Simulation summary

We ran PBEsol on Sr2MgGa3Sn4 in P-4m2 and found that its D(E) averaged from about 0.4 eV below to about 0.4 eV above E_F is 0.375 states/eV per atom. When tin at the platinum position (SnPt) in Cu3Au-type MnPt3 (1 in 24) is calculated with HSE12, the D(E) averaged from about 0.4 eV below to about 0.4 eV above E_F is 0.359 states/eV per atom, the spin polarization around the Fermi energy is 2.75 %, the M_tot per cell is 41.87 μ_B and the maximum local spin moment is 4.402 μ_B. When a neutral tungsten vacancy (Vac_W) (8-fold site) in V4W3Mn in P4/mmm (32-atom cell) is calculated with SOGGA11, the D(E) averaged from about 0.4 eV below to about 0.4 eV above E_F is 0.821 states/eV per atom. We ran r²SCAN on Ti2Co3Ni4Al5 in P4mm and found that its D(E) averaged from about 0.4 eV below to about 0.4 eV above E_F is 0.648 states/eV per atom. When chlorine at the oxygen position (ClO) (4-fold site) in BaCaCuBiO5 in P4mm (1 in 20) is calculated with r²SCAN+D3(BJ)-ATM, the D(E) averaged from about 0.4 eV below to about 0.4 eV above E_F is 0.153 states/eV per atom, the spin polarization around the Fermi energy is -14.46 % and the maximum local spin moment is 0.471 μ_B. When zinc at the silicon position (ZnSi) in CsCl-type CoSi in Pm-3m (1 in 16) is calculated with PBEsol, the D(E) averaged from about 0.4 eV below to about 0.4 eV above E_F is 0.636 states/eV per atom, the spin polarization around the Fermi energy is -33.04 %, the M_tot per cell is 8.371 μ_B and the maximum local spin moment is 0.584 μ_B. When Y3PdIn5 in P-62m is calculated with PBEsol+U, the D(E) averaged from about 0.4 eV below to about 0.4 eV above E_F is 0.346 states/eV per atom. When a neutral platinum vacancy (VPt) (site 2 of 3) in La2Pt4AlGe3 in P-4m2 (30-atom cell) is calculated with HSEsol (remark: doubtful: the cell may not be fully relaxed), the D(E) averaged from about 0.4 eV below to about 0.4 eV above E_F is 0.435 states/eV per atom. We ran PBEsol on NaTi7Al4N4 in Aem2 (far pair) and found that its D(E) averaged from about 0.4 eV below to about 0.4 eV above E_F is 0.414 states/eV per atom. When Au2Al in Pnma is calculated with r²SCAN+SOC, the D(E) averaged from about 0.4 eV below to about 0.4 eV above E_F is 0.215 states/eV per atom. When NpAs2 in P4/nmm is calculated with HSE06, the D(E) averaged from about 0.4 eV below to about 0.4 eV above E_F is 0.321 states/eV per atom, the spin polarization around the Fermi energy is 10.25 % and the maximum local spin moment is 2.955 μ_B. In experiments on it, the ordered moment is 1.45 μB (single crystal, for Np, ferromagnetic phase below 18 K, moments along c, neutron diffraction). When Cd substituting for In (site 2 of 3) in Ni6AuIn4Bi in P-6m2 (1 in 12) is calculated with r²SCAN+SOC, the D(E) averaged from about 0.4 eV below to about 0.4 eV above E_F is 0.554 states/eV per atom. When a neutral silicon vacancy (VSi) in Zr6CoSi2 in P31m (27-atom cell) is calculated with HSE06, the D(E) averaged from about 0.4 eV below to about 0.4 eV above E_F is 0.840 states/eV per atom. When Ti6MnIn2 in P-62m is calculated with LDA, the D(E) averaged from about 0.4 eV below to about 0.4 eV above E_F is 1.222 states/eV per atom. When CaMg8Rh4 in C2/m is calculated with r²SCAN, the D(E) averaged from about 0.4 eV below to about 0.4 eV above E_F is 0.490 states/eV per atom. When Sc4RhNi2Zn in R-3m is calculated with HSE06, the D(E) averaged from about 0.4 eV below to about 0.4 eV above E_F is 0.470 states/eV per atom. When aluminum at the gallium position (AlGa) (site 4 of 4) in Sc2TiGa9 in P4/mmm (1 in 18) is calculated with r²SCAN, the D(E) averaged from about 0.4 eV below to about 0.4 eV above E_F is 0.372 states/eV per atom. We ran r²SCAN+SOC on a neutral Au-on-Ga antisite (site 3 of 3) in Y2Au3AgGa4 in P-4m2 (30-atom cell) and found that its D(E) averaged from about 0.4 eV below to about 0.4 eV above E_F is 0.419 states/eV per atom. We ran r²SCAN on a neutral aluminum vacancy (VAl) in Ca2PdAl3 in R-3m (24-atom cell) and found that its D(E) averaged from about 0.4 eV below to about 0.4 eV above E_F is 0.448 states/eV per atom. When sulfur at the nitrogen position (SN) in Ti4WC4N in R-3m (1 in 4) is calculated with MGGAC, the D(E) averaged from about 0.4 eV below to about 0.4 eV above E_F is 0.330 states/eV per atom. We ran r²SCAN+SOC on selenium at the phosphorus position (SeP) in Sr3MgP in Pm-3m (1 in 8) and found that its D(E) averaged from about 0.4 eV below to about 0.4 eV above E_F is 0.808 states/eV per atom. When PtAl2In2Ga in P-4m2 is calculated with r²SCAN-L, the D(E) averaged from about 0.4 eV below to about 0.4 eV above E_F is 0.306 states/eV per atom and the excess enthalpy over a mechanical mixture of P4/mmm PtAl4Ga and P4/mmm PtIn4Ga is 82.71 meV/atom. When W2Cr2CN3 in P-6m2 is calculated with optB88-vdW, the D(E) averaged from about 0.4 eV below to about 0.4 eV above E_F is 0.584 states/eV per atom. When Bi substituting for W (site 2 of 3) in TaW3Se6Te2 in Pmm2 (1 in 6) is calculated with r²SCAN+rVV10, the D(E) averaged from about 0.4 eV below to about 0.4 eV above E_F is 0.374 states/eV per atom. When WRh2 in I4_1/amd is calculated with rev-vdW-DF2, the D(E) averaged from about 0.4 eV below to about 0.4 eV above E_F is 0.764 states/eV per atom. We ran r²SCAN on a neutral indium vacancy (VIn) (4-fold site) in MgIn5Se8 in I-4m2 (28-atom cell) and found that its D(E) averaged from about 0.4 eV below to about 0.4 eV above E_F is 0.537 states/eV per atom. We ran r²SCAN+D3(BJ)-ATM on a neutral Ba vacancy in BaMgAl2Si in Imm2 (25-atom cell) and found that its D(E) averaged from about 0.4 eV below to about 0.4 eV above E_F is 0.268 states/eV per atom. When a neutral scandium-on-platinum antisite (ScPt) in Sc4IrPt2Zn in R-3m (32-atom cell) is calculated with PBEsol, the D(E) averaged from about 0.4 eV below to about 0.4 eV above E_F is 0.709 states/eV per atom. We ran HSEsol on a neutral lanthanum vacancy (VLa) (next to 3 Pd and 4 Pt) in La4PtPd3 in Pmm2 (32-atom cell) and found that its D(E) averaged from about 0.4 eV below to about 0.4 eV above E_F is 0.608 states/eV per atom. We ran PBEsol on CoPd3PtNi4 in Fmm2 and found that its D(E) averaged from about 0.4 eV below to about 0.4 eV above E_F is 1.359 states/eV per atom, its spin polarization around the Fermi energy is -62.08 %, its maximum local spin moment is 2.020 μ_B and its excess enthalpy over a mechanical mixture of I4/mmm CoPt4Ni4 and I4/mmm CoPd4Ni4 is -4.534 meV/atom. When hafnium at the yttrium position (HfY) in Y2PdGa in Fm-3m (1 in 16) is calculated with r²SCAN, the D(E) averaged from about 0.4 eV below to about 0.4 eV above E_F is 0.553 states/eV per atom. When Y3Zn2Al3 in Cmcm is calculated with mTASK, the D(E) averaged from about 0.4 eV below to about 0.4 eV above E_F is 0.518 states/eV per atom.